When a fcc nickel(311) slab (11.4 Å thick) is calculated with LDA, the average nearest-neighbor distance is 2.375 angstrom, the geometric slab thickness excluding atomic radii is 10.09 angstrom and the minimum atomic pair distance r_min is 2.342 angstrom.